| Formula | Case | Theory | Remark | Result |
|---|---|---|---|---|
| Si(100)-(2×1):H with one H bonded to each Si of every dimer | band of the bend of SiH bonded to three Si (2 modes per cell) at the reacting site after the step Si-H* + HfI4 → Si-HfI3* + HI, 1.2 nm² cell | rev-vdW-DF2 | the product may have lower forms | intensity-weighted mean harmonic frequency 586 1/cm |
| a-SiO₂ terminated by OH at an areal density of 4.1 nm⁻² | band of the scissor of CH2 bonded to C and N (mixed with the antisymmetric deformation of CH3 bonded to C; the lower in wavenumber of 2 such; one mode per cell) at the reacting site before the step O-H* + O-Hf(NEtMe)3* → (O)2Hf(NEtMe)2* + HNEtMe (earlier: Hf(NEtMe)4 binds at O-H and loses NEtMe as HNEtMe), 1.5 nm² cell | GGA-PBEsol | such values missed their lab check in r2SCAN+rVV10; one small patch, and a learned potential made the glass | harmonic normal-mode frequency 1392 1/cm |